Computed values

* TeSe2 in No. 164: r²SCAN+rVV10 theoretical density 5.76 g cm⁻³, ΔE vs. competing phases 12 meV atom⁻¹, atomization energy per atom 2.64 eV/atom
* 6H-Ba3Fe2TeO9: PBEsol shear elastic modulus 68 GPa, Young's modulus (Y) 173 GPa
* Th2Tc3CoSi4 in No. 72: r²SCAN cell volume per atom 17.2 Å³ per atom
* Pb4O2(SO4)(OH)2 in No. 2: r²SCAN+rVV10 net spin moment 0.00 μ_B/atom
* Y2ThSiON4 in No. 36, (110) slab: r²SCAN ionisation energy 4.40 eV
* Lu2Be2SiO7 in No. 113: an optimally tuned hybrid (PBE-based, with a spin-orbit correction) calculated difference between the minimum direct gap and the fundamental gap with the optimally tuned hybrid functional 0.00 eV
* Ga3RhO6 in Cm: r²SCAN cell volume per atom 10.8 Å³ per atom
* Ca2Th3Ge3 in No. 193: PBEsol theoretical density 7.92 g cm⁻³, ΔE vs. competing phases 130 meV atom⁻¹, density of states at the Fermi level 0.85 per eV per atom
* Li4Co5Ge3O16 in No. 3, neutral O vacancy: r²SCAN+U change in net magnetic moment per vacancy 0.00 Bohr magnetons
* Nb3F7 in Cmce: r²SCAN+rVV10 net spin moment 0.00 μ_B/atom
* Ni8GaSi15 in No. 216: r²SCAN theoretical density 5.09 g cm⁻³, ΔE vs. competing phases -6 meV atom⁻¹, atomization energy per atom 4.95 eV/atom, density of states at the Fermi level 0.23 per eV per atom
* GeVO4 in No. 65: r²SCAN theoretical density 5.44 g cm⁻³, ΔE vs. competing phases 14 meV atom⁻¹, atomization energy per atom 5.53 eV/atom
* BaCN2 in No. 12: r²SCAN+rVV10 theoretical density 3.69 g cm⁻³, atomization energy per atom 5.83 eV/atom [expt.: BaCN2 (orthorhombic, Pn21a or Pnma): density 3.11 g/cm³ (single crystal, X-ray density, X-ray diffraction)]
* PtAg3 in No. 221, (111) slab: r²SCAN γ_surf 1.08 J m⁻²
* GeSi17C18 in No. 6, (010) slab, against: water: HSE06, as a correction to r²SCAN+rVV10 ionisation potential at the HSE06 level 6.25 eV, electron affinity χ calculated with HSE06 3.21 eV
* BaLa2MgSe5 in I4/mcm: HSE06 net spin moment 0.00 μ_B/atom
* BiSn5Se6 in No. 38, (100) slab: rev-vdW-DF2 γ_surf 0.27 J m⁻²
* Hf2GeTe2 in No. 166: r²SCAN net spin moment 0.00 μ_B/atom
* SrAu2F8 in No. 82: r²SCAN+rVV10 E_f -2.10 eV/atom
* Rb4Y2CdHfO8 in Cmce, (001) surface: r²SCAN+rVV10 ionisation energy I at the semilocal level 1.17 eV, electron affinity χ from a semilocal functional -2.32 eV
* KLaFe4Co2 in No. 38: r²SCAN (remark: the magnetic order is undecided) maximum atomic magnetic moment μ_max 2.89 Bohr magnetons, μ_0M_s 1.07 T, absolute value of the spin polarization at EF 54 %, ferromagnetic stabilization energy relative to the lowest competing magnetic order 0.0 meV per magnetic atom
* ordered CsBa0.5Sr0.5Br3 in No. 14: r²SCAN net spin moment 0.00 μ_B/atom
* TiGe2 in No. 63, (111) slab: PBEsol work function φ 4.47 eV
* Mg15V2O18 in C2/m: r²SCAN+U B0 162 GPa
* CoIrSi in No. 62: r²SCAN net spin moment 0.00 μ_B/atom
* TiNi14Si in No. 38, (100) slab: r²SCAN (remark: on the second side of (100), next to Ni) dissociative adsorption barrier of gas-phase NH3 (r2SCAN) 0.44 eV, kinetic barrier to dissociation of surface-bound NH3 with the r2SCAN meta-GGA 1.07 eV, ETS for NH3 dissociation in r2SCAN 0.44 eV, r2SCAN dissociative adsorption energy of NH3 (adjacent fragments) -0.85 eV
* AgMoO3 in R-3c: r²SCAN cell volume per atom 11.6 Å³ per atom
* Zr15WN16 in No. 229, (100) slab: RPBE DFT-RPBE adsorption energy Ead of molecularly adsorbed N2 -0.93 eV
* Li2W2O7 in No. 2: r²SCAN B0 64 GPa
* m-HfO2: derived from HSE06, and from the study of self-trapping (r²SCAN, with the carrier's self-interaction removed), with any spin-orbit correction calculated electron polaron level relative to the valence band maximum, with any spin-orbit correction to Eg 4.92 eV
* Hf8N in P2/m, (11-2) surface: r²SCAN work function φ 3.90 eV
* KGaO2 in Pbca: DD-r²SCANH with spin-orbit coupling calculated energy gap 6.87 eV